At the PBEsol+DMFT level, V4CuTe8 [F-43m, #216] shows a largest long-lived d-shell local moment in the paramagnetic state of 1.556 μB, a maximum short-time (τ = 0) d-shell moment of 2.353 μB and a quasiparticle mass renormalisation of 2.996.